First-principles data

crystal  symmetry  theory  mean atomic volume [Å3/atom]
ZrTiPd  P4/nmm, tetragonal  GGA-PBEsol  17.5
Nb6Cu5Rh  C2/m, monoclinic  HSE06 hybrid DFT  14.9